Simulation summary

Formula, Space group, Case, Functional, Remark, Result
MnSe2O6, P21/c, "Sb substituting for Se, 12.5% Sb", DFT (PBEsol), doubtful, calculated widest gap in the density of states around EF 0.722 eV
ordered Hf0.5Ti0.5O2 (110) surface, "I41md, tetragonal", d_slab = 4.7 Å, PW91, doubtful: it includes the strain energy of another functional's geometry, surface energy 0.94 J m-2
MnCrIr6Si8, R3, -, DFT (LDA), -, magnetization M 0.17 μB/atom
ordered Ta0.75Nb0.25C, "Pm-3m, cubic", -, PET-MAD-S 1.6 (machine-learned potential), -, volume 11.1 Å³/atom
C11b moly disilicide (110) surface, -, d_slab = 11.3 Å, DFT (r2SCAN), -, density of states at the Fermi level 0.271 states/eV per atom
RhCu5Al6, "Pmmm, orthorhombic", "point defect Al_{Cu}[0] (next to 8 Al, 5 Cu and 1 Rh), supercell of 24 atoms", DFT (PBEsol), -, DOS near EF (about ±0.4 eV) 0.241 states/eV per atom
AgBS2, "I-42d, tetragonal", -, PET-OMat-S (machine-learned potential), -, enthalpy of formation -0.24 eV atom⁻¹
TaSiAs (100) surface, "P4/nmm, tetragonal", d_slab = 8.7 Å, DFT (LDA), doubtful: it includes the strain energy of another functional's geometry, surface energy 2.22 J m-2